Computed values

Within HSE06 on r²SCAN geometries, a Ga atom (bonded to 4 O at 1.78 to 1.91 Å) in gallium zinc oxide (amorphous, 5 Ga per 1 Zn) (no defects, quench #4) (remark: such values missed their lab check; a learned potential made the glass) is found to have a quadrupole coupling C_Q of ⁷¹Ga of -23.5 MHz.

A Ga atom (bonded to 4 O at 1.83 to 1.88 Å) in indium gallium oxide (amorphous, 1 In per 2 Ga) (no defects, quench #4) was studied in r2SCAN (remark: such values missed their lab check; a learned potential made the glass; the sign means little, as η is near 1), where its quadrupole coupling C_Q of ⁷¹Ga equals 11.9 MHz and its field-gradient asymmetry η equals 0.95.

A Ga atom (bonded to 4 O; 2.22 Å from the defect) at interstitial H (charge -1; as a hydroxyl; nearest metals Ga at 2.2 Å, In at 2.6 Å, Ga at 2.8 Å, Ga at 2.8 Å and Ga at 3.1 Å) in indium gallium oxide (amorphous, 1 In per 5 Ga) was studied in r2SCAN (remark: such values missed their lab check; a learned potential made the glass; metals trap two of the electrons, and in HSE06 such forms are almost never as stable as charge +1; includes a lasting rearrangement of the glass), where its quadrupole coupling C_Q of ⁷¹Ga equals -14.3 MHz and its field-gradient asymmetry η equals 0.57.

A Ga atom (bonded to 4 O; 3.16 Å from the defect) at an O vacancy holding one H (charge +1; as H on metal; the missing O was bonded to 1 Ga and 2 Zn; nearest metals Ga at 1.7 Å, Zn at 1.9 Å, Zn at 2.1 Å, Ga at 3.2 Å and Zn at 3.2 Å) in gallium zinc oxide (amorphous, 1 Ga per 5 Zn) was studied in LAK on r²SCAN geometries (remark: such values missed their lab check; a learned potential made the glass; the sign means little, as η is near 1), where its quadrupole coupling C_Q of ⁷¹Ga equals -8.7 MHz.